Computed values

MgZnLa4O8 [Cmmm] / GGA-PBEsol / me*: 0.55 m0
MgGe5O6 [Pmm2] / r2SCAN meta-GGA / me*: 0.45 m0
Ba2SrPbHf4O12 [I4/mmm] / r2SCAN meta-GGA (remark: doubtful) / me*: 0.54 m0
RbK2AuO [P4/mmm] / GGA-PBE (remark: doubtful: the gap is so narrow that the bands may be inverted) / me*: 0.35 m0